Simulation summary

When the etch step (*O)2SiF2 + HF(g) + HF(g) → (*O)SiF3 + *OH + HF(g) (HF breaking the Si-O back bond, with a second HF as the proton's relay; once the site has reacted with 1 HF) on α-quartz SiO2(10-10) with 7.6 vicinal silanols per nm² (1.31 nm² cell) is calculated with HSE06-D3(BJ)//r²SCAN+rVV10 (remark: not checked against measurements), the ΔE<sub>ads</sub> of the co-adsorbed reactant pair (negative if favorable) is -1.23 eV, the reaction energy from separated reactants to separated products is 0.11 eV, the reaction energy ΔE at the most favourable site found (isolated reactants to isolated products) is -0.48 eV and the reaction energy before product desorption (relative to isolated reactants) is -0.12 eV.

We ran RPBE//r²SCAN+rVV10 on the etch step (*N)2SiF2 + HF(g) + H2O(g) → (*N)SiF3 + *NH + H2O(g) (HF breaking the Si-N back bond, with H2O as the proton's relay; once the site has reacted with 1 HF) on amorphous Si<sub>3</sub>N<sub>4</sub> surface terminated with 4.3 NH<sub>2</sub> and 4.3 NH per nm² (Si site with initial bond lengths Si-F 1.59, 1.61 Å and Si-N 1.73, 1.75 Å, breaking the 1.73 Å bond, 1.16 nm² cell) (remark: not checked against measurements; a proton is already shared or passed in the adsorbed state; one patch of a glass that a learned potential made; one site of one small amorphous model; the surface is metastable, as it has a lower form) and found that its ΔE<sub>ads</sub> of the co-adsorbed reactant pair (negative if favorable) is -0.49 eV.